Formula, Space group, Method, Polar well depth [meV atom⁻¹], Polarisation reversal barrier [meV atom⁻¹]
RbSnF3, No. 62, "r²SCAN, an upper bound", 0.0, 0.0